First-principles data

Task: estimate the r²SCAN+rVV10 result for a freestanding (010)-oriented antipolar Pbca Hf0.5Zr0.5O2 thin film with a thickness of 6 cation layers (indexed on a 10.0 × 5.2 × 5.1 Å cell, Hf and Zr in alternate planes, with 2 × (O replaced by NH) on each face per 51 Å² cell) (remark: not checked against measurements; sensitive to the arrangement of H).
Answer: mean bond length in cation plane 1 from the higher-E_vac surface 2.081 angstrom, mean bond length in cation plane 2 from the higher-E_vac surface 2.137 angstrom, mean bond length in cation plane 3 from the higher-E_vac surface 2.140 angstrom, mean bond length in cation plane 4 from the higher-E_vac surface 2.139 angstrom, mean bond length in cation plane 5 from the higher-E_vac surface 2.136 angstrom and mean bond length in cation plane 6 from the higher-E_vac surface 2.082 angstrom

Q: What does r²SCAN+rVV10 give for a free-standing (110) film of 4 cation layers cut from rutile (P42/mnm) SnO2 (2×1 cell, with 2 × (O added as a peroxide) on each face per 43 Å² cell) (remark: not checked against measurements)?
A: The average bond length in cation layer 1 from the surface (averaged over both surfaces) is 2.097 angstrom and the average bond length in cation layer 2 from the surface (averaged over both surfaces) is 2.065 angstrom.

Task: estimate the r²SCAN+rVV10 result for a free-standing GeO2(001) thin film (rutile, P42/mnm, 10 cation layers) (2×2 cell, with 4 HF taken up on each face per 78 Å² cell) (remark: not checked against measurements).
Answer: average bond length in cation layer 1 from the surface (averaged over both surfaces) 1.803 angstrom, average bond length in cation layer 2 from the surface (averaged over both surfaces) 1.877 angstrom, average bond length in cation layer 3 from the surface (averaged over both surfaces) 1.888 angstrom, average bond length in cation layer 4 from the surface (averaged over both surfaces) 1.888 angstrom and average bond length in cation layer 5 from the surface (averaged over both surfaces) 1.887 angstrom

Task: estimate the r²SCAN+rVV10 result for a Pca2_1 HfO2 (101) slab in vacuum (8 cation layers) (polar axis c, at -1.5% biaxial strain, bare) (remark: not checked against measurements; it may have no barrier to the lower form; only metastable).
Answer: mean bond length in cation plane 1 from the P+ surface 2.029 angstrom, mean bond length in cation plane 2 from the P+ surface 2.132 angstrom, mean bond length in cation plane 3 from the P+ surface 2.103 angstrom, mean bond length in cation plane 4 from the P+ surface 2.120 angstrom, mean bond length in cation plane 5 from the P+ surface 2.111 angstrom and mean bond length in cation plane 6 from the P+ surface 2.111 angstrom